Ge diffusing by the vacancy mechanism in V<sub>2</sub>AlC [P6<sub>3</sub>/mmc] (substituting for Al, as a complex with a vacant Al site) was studied in r2SCAN, where its magnetic moment of Ge (at the transition state) equals 0 μB, its relaxation volume (at the transition state) equals -0.5 Å³, its shortest Ge-V distance (at the transition state) equals 2.66 Å and its shortest Ge-Al distance (at the transition state) equals 2.85 Å.
polar orthorhombic (Pca21) HfO2 with Tm on 6.25% of the cation sites and compensating vacancies on 1.56% of the O sites (stress-free, one quasi-random Hf30Tm2O63 cell, uniform polarization reversal with the polar and spacer layers swapping roles) was studied in r²SCAN+rVV10 (remark: not checked against measurements), where its energy of the reversed state relative to the start, with the dopants left in place equals 14.6 meV per formula unit and its spontaneous polarization (half the charge switched along c) equals 49.8 μC/cm².
The band of the Al-O stretch of OH bonded to two Al (one mode per cell) at the reacting site after the step O-H* + SiMe2(NMe2)2 → O-SiMe2(NMe2)* + HNMe2 on hydroxylated α-Al<sub>2</sub>O<sub>3</sub>(0001) (15.3 bridging OH/nm²) (cell area 1.4 nm²) was studied in r²SCAN+rVV10 (remark: the product may have lower forms), where its mean length of the stretching bonds equals 1.812 Å and its Cartesian force constant between the bond's two atoms (along the bond) equals 11.2 eV/Å².
An O atom (bonded to 3 Ga at 1.87 to 1.93 Å) in a-InGaZnO (In:Ga:Zn = 3:2:1) (pristine structure from quench run 6) was studied in r2SCAN (remark: such values missed their lab check; a learned potential made the glass), where its quadrupole coupling C_Q of ¹⁷O equals 5.62 MHz and its field-gradient asymmetry η equals 0.39.
neutral hydrolysis of the Si–C bond of the SiC or SiCO model cluster Si(OH)<sub>3</sub>-CH<sub>2</sub>SiH<sub>3</sub> in water (neat H₂O, associative path, 6 added explicit H₂O) was studied in LC-ωPBE-D3(BJ)/SMD//B3LYP-D4 (remark: this method missed its lab check), where its Gibbs energy barrier at 25 °C (largest rise from the reactants or any minimum reached first) equals 185.3 kJ/mol and its log10 of the Eyring rate per bond in s⁻¹ (25 °C, in pure water) equals -19.7.
NbCp adsorbed on Si-terminated NbSi2(10-12) precovered with 15.6 Si per nm² (1.53 nm² cell) was studied in rev-vdW-DF2 (remark: the layer is metastable), where its net Bader charge on the adsorbate equals 0.77 e, its work function change on adsorption equals -0.28 eV and its highest harmonic wavenumber of the adsorbate equals 3156 cm-1.
The band of the scissor of SiH2 bonded to two Ge (one mode per cell) at the reacting site before the step SiH2* → Si* + H2(g) (bridging the two atoms of one dimer (Ge and Ge)) on otherwise H-terminated Si(001)(2×1) capped by a single Ge layer (cell area 2.4 nm²) was studied in PBEsol, where its harmonic wavenumber equals 835 cm-1.
a free-standing (010) slab of polar orthorhombic (Pca21) HfO<sub>2</sub> with 6 cation layers (polar axis c, 2×1 cell, bare, doped with 2 Y for Hf and 1 O vacancy per 53 Å² cell, dopants in the second cation layer at the face with the higher vacuum level before doping) was studied in r²SCAN+rVV10 (remark: not checked against measurements), where its mean change on doping in the bond vectors of cation layer 1 (counted from the face with the higher vacuum level before doping) equals 1.03 Å, its mean change on doping in the bond vectors of cation layer 2 (counted from the face with the higher vacuum level before doping) equals 0.87 Å, its mean change on doping in the bond vectors of cation layer 3 (counted from the face with the higher vacuum level before doping) equals 0.37 Å, its mean change on doping in the bond vectors of cation layer 4 (counted from the face with the higher vacuum level before doping) equals 0.12 Å, its mean change on doping in the bond vectors of cation layer 5 (counted from the face with the higher vacuum level before doping) equals 0.07 Å and its mean change on doping in the bond vectors of cation layer 6 (counted from the face with the higher vacuum level before doping) equals 0.04 Å.
An I atom (bonded to Si, and to Hf of the surface; accepting an H bond from O) of intact adsorbed SiI4 on amorphous HfO<sub>2</sub> surface at a coverage of 6.7 OH per nm² (coverage 0.84 × 10¹⁴ cm⁻²) was studied in r²SCAN ΔSCF on r²SCAN+rVV10 geometries (remark: its lab check passed, but had no case like this; one small patch, and a learned potential made the glass; at best metastable, as a reacted form is lower), where its core-level I 3d5/2 binding energy (from the vacuum level of the adsorbate-free surface, calibrated to one measured line) equals 623.33 eV.
Within ωB97M-V/SMD//B3LYP-D4, the second transition state in the aqueous cleavage of the B-O bond of B(OH)2-OSi(OH)3 (a cluster model of borosilicate glass) by H3PO4 (4 further explicit waters, etchant at 1 mol/L, associative path; at this point: H transfer) is found to have a B-O Wiberg bond order (bond to the leaving group) of 0.61, an intrinsic atomic orbital charge on the central B of 0.89 e and an intrinsic atomic orbital charge on the leaving O of -0.83 e.
Within DD-r²SCAN, Al on Si's site next to P on Si's site in Si2N2O [Cmc21] (in its lowest form at each charge) (remark: the pair may not be bound; not checked against measurements) is found to have a transition level above valence band (0/-2) of 6.40 eV, a pressure coefficient of the transition level's height above the valence band (0/-2) of 47 meV/GPa and a pressure coefficient of the transition level's depth below the conduction band (0/-2) of 17 meV/GPa.
interstitial H in amorphous In-W oxide (In:W = 14:1) (mean over sites) was studied in HSE06 (remark: a learned potential made the glass; not checked against measurements; in r2SCAN it would probably ionise first at most sites), where its lowest single-hop barrier (charge -1, H moves among the metals) equals 0.93 eV.
The ligand transfer O* + POCl3 → O-POCl2* + Cl*, which hands Cl to a top Si atom (originally bonded to 4 O) on amorphous SiO<sub>2</sub> at a free-OH density of 1.4 nm⁻² (1.45 nm² surface cell) was studied in r²SCAN+rVV10 (remark: not checked against measurements; a lower path may exist; one patch of a glass that a learned potential made; the site is in a strained three-membered ring; the surface is metastable, as it has a lower form), where its activation barrier (from the adsorbed state) equals 2.25 eV, its transition-state energy (relative to the separated reactants) equals 1.43 eV, its reverse barrier equals 3.49 eV and its overall barrier (largest rise from any state to a later one) equals 2.25 eV.
Within PBEsol on HSE06 geometries, an O vacancy defect neighboring Y incorporated on the Hf sublattice in HfSiO<sub>4</sub> [I4<sub>1</sub>/amd] (charge 0, spin 1/2, about Cs symmetry, nucleus: O with 1 Si at 1.63 Å and 2 Hf at 2.11 to 2.31 Å, 3.29 Å from the atom with the most spin, mean of 2 alike) (remark: this charge is never the stable one) is found to have an isotropic ¹⁷O hyperfine coupling a of -3.48 MHz, an axial ¹⁷O hyperfine coupling b (A∥ = a + 2b) of -1.74 MHz and a net spin on the atom (in its Voronoi cell) of 0.021 electrons.
Ta on W's site in WC [P-6m2] was studied in r2SCAN, where its Bader charge of Ta equals 1.82 e, its magnetic moment of Ta equals 0 μB, its relaxation volume equals 1.9 Å³, its shortest Ta-C distance equals 2.23 Å and its shortest Ta-W distance equals 2.84 Å.
Within RPBE on r²SCAN+rVV10 geometries, a shorted capacitor of tetragonal (P42/nmc) HfO2 (100) between O-ended RuO2(100) electrodes (8 cation planes thick, clamped to the polar phase's lattice, pseudocubic indices, fourfold axis in the plane along the polar phase's long axis, rutile RuO2 strained to fit the film, abrupt single-domain model) (remark: not checked against measurements; the film's middle turned polar; an electrode reconstructed; an energy is sensitive to spin; an electrode reconstructed in the reference capacitor) is found to have an energy relative to the same capacitor with a polar film of -39 meV per formula unit.